Simulation summary

amorphous 2:2:1 indium-gallium-zinc oxide, Ga atom (bonded to 4 O; 3.59 Å from the defect) at interstitial H (charge -1; as a hydroxyl; nearest metals Zn at 2.4 Å, Ga at 2.5 Å, In at 2.5 Å, In at 3.0 Å and Ga at 3.2 Å) | LAK on r2SCAN geometries (remark: such values missed their lab check; a learned potential made the glass; it may ionize in a larger cell; metals trap two of the electrons, and in HSE06 such forms are almost never as stable as charge +1) | quadrupole coupling C_Q of ⁷¹Ga 10.8 MHz
a-InGaZnO4 at a low density of 5.24 g/cm³, Ga atom (bonded to 5 O; to 4 O without the defect; 2.40 Å from the defect) at interstitial H (charge -1; as a hydroxyl; nearest metals Ga at 2.4 Å, Zn at 2.8 Å, In at 2.9 Å, Ga at 3.0 Å and Ga at 3.2 Å) | r2SCAN meta-GGA (remark: such values missed their lab check; a learned potential made the glass; it may ionize in a larger cell; metals trap two of the electrons, and in HSE06 such forms are almost never as stable as charge +1; includes a lasting rearrangement of the glass) | quadrupole coupling C_Q of ⁷¹Ga -19.7 MHz | field-gradient asymmetry η 0.74
amorphous Ga-Zn-O with Ga:Zn = 2:1, Ga atom (bonded to 6 O; 3.88 Å from the defect) at interstitial H (charge -1; as H on metal; nearest metals Zn at 1.7 Å, Zn at 1.8 Å, Zn at 1.9 Å, Ga at 3.1 Å and Ga at 3.5 Å) | LAK on r2SCAN geometries (remark: such values missed their lab check; a learned potential made the glass; usually not the lowest form at this charge; includes a lasting rearrangement of the glass) | quadrupole coupling C_Q of ⁷¹Ga -22.9 MHz
amorphous 3:2:1 indium-gallium-zinc oxide, Ga atom (bonded to 4 O at 1.81 to 1.87 Å), defect-free quenched configuration #1 | HSE06 on r2SCAN geometries (remark: such values missed their lab check; a learned potential made the glass) | quadrupole coupling C_Q of ⁷¹Ga -16.2 MHz
amorphous Ga-Zn-O with Ga:Zn = 5:1, Ga atom (bonded to 5 O; 2.77 Å from the defect) at interstitial H (charge -1; as H on metal; nearest metals Ga at 1.6 Å, Ga at 2.5 Å, Ga at 2.8 Å, Ga at 3.0 Å and Ga at 3.3 Å) | HSE06 on r2SCAN geometries (remark: such values missed their lab check; a learned potential made the glass; usually not the lowest form at this charge; the sign means little, as η is near 1) | quadrupole coupling C_Q of ⁷¹Ga -14.3 MHz
amorphous In-Ga-Zn oxide (In:Ga:Zn = 1:3:2), Ga atom (bonded to 6 O; to 4 O without the defect; 3.89 Å from the defect) at an O vacancy (charge +2; the missing O was bonded to 1 In, 1 Ga and 1 Zn; nearest metals In at 2.2 Å, Ga at 2.5 Å, Zn at 2.7 Å, Zn at 3.0 Å and Ga at 3.8 Å) | HSE06 on r2SCAN geometries (remark: such values missed their lab check; a learned potential made the glass; includes a lasting rearrangement of the glass) | quadrupole coupling C_Q of ⁷¹Ga 15.3 MHz
amorphous In-Ga-O with In:Ga = 1:2, Ga atom (bonded to 4 O; 3.60 Å from the defect) at an O vacancy holding two H (charge 0; as two H on metals; the missing O was bonded to 4 Ga; nearest metals Ga at 1.6 Å, Ga at 2.1 Å, Ga at 2.3 Å, Ga at 2.3 Å and Ga at 3.2 Å) | r2SCAN meta-GGA (remark: such values missed their lab check; a learned potential made the glass) | quadrupole coupling C_Q of ⁷¹Ga 15.9 MHz | field-gradient asymmetry η 0.83
amorphous In-Ga-O with In:Ga = 1:5, Ga atom (bonded to 4 O at 1.82 to 1.88 Å) (the 3rd highest in coupling of 3 such), defect-free quenched configuration #1 | r2SCAN meta-GGA (remark: such values missed their lab check; a learned potential made the glass) | quadrupole coupling C_Q of ⁷¹Ga -20.0 MHz | field-gradient asymmetry η 0.40